Simulation summary

MACE-MPA-0 (machine-learned potential) predicts that the HfRhCoGa(110) surface (F-43m, No. 216) (4.3 Å film) has a surface energy of 1.64 J/m2.
r²SCAN predicts that the Mg2Ga(10-10) surface (P-62m, No. 189) (18.7 Å film) has a surface energy of 0.68 J/m2.
HSE gives the CaMg2S3(010) surface (Immm, No. 71) (5.4 Å film) a surface energy of 0.35 J/m2.
GGA-PBEsol gives the (110) surface of Hf5Co4Zn (P4/mmm) (4.4 Å film) a surface energy of 1.78 J/m2.
PET-OMAD-S (machine-learned potential) gives the ordered PbS0.75Se0.25(100) surface (Pmmn, No. 59) (4.2 Å film) a surface energy of 0.27 J/m2.
GGA-PBEsol gives the Mg2MnSe3(100) surface (Imm2, No. 44) (6.3 Å film) (remark: not the ground state) a surface energy of 0.52 J/m2.
r2SCAN+rVV10 gives the ZrCd(110) surface (P4/nmm, No. 129) (8.7 Å film) a surface energy of 1.60 J/m2.
r2SCAN+SOC gives the V7W2Mo2(100) surface (C2/m, No. 12) (10.8 Å film) (remark: doubtful: it includes the strain energy of another functional's geometry) a surface energy of 3.24 J/m2.
AM05 gives the PtAuSn4(101) surface (P4/mmm, No. 123) (11.4 Å film) (remark: doubtful: it includes the strain energy of another functional's geometry) a surface energy of 0.56 J/m2.
MACE-MPA-0 (machine-learned potential) predicts that the Mg2CdHgSe4(11-20) surface (P3m1, No. 156) (6.4 Å film) has a surface energy of 0.31 J/m2.
r²SCAN predicts that the (100) surface of Sr2Mn3As2O2 (I4/mmm) (3.9 Å film) (remark: doubtful) has a surface energy of 0.99 J/m2.
EAM (force field) gives the Ta4Mo3(0001) surface (R-3m, No. 166) (6.5 Å film) a surface energy of 2.90 J/m2.
r²SCAN gives the (110) surface of MgZrZn2 (P4/mmm) (6.5 Å film) a surface energy of 1.32 J/m2.
HSEsol gives the Sr5N2Se2(100) surface (C2/m, No. 12) (11.5 Å film) (remark: doubtful: it includes the strain energy of another functional's geometry) a surface energy of 0.43 J/m2.
HISS gives the TiPd2(001) surface (I4/mmm, No. 139) (17.2 Å film) (remark: doubtful: it includes the strain energy of another functional's geometry) a surface energy of 1.81 J/m2.
r²SCAN gives the Hf6Fe5Ni(001) surface (Immm, No. 71) (6.6 Å film) (remark: doubtful: the cells may be in different spin or electronic states, so their differences needn't come from the stated change) a surface energy of 2.16 J/m2.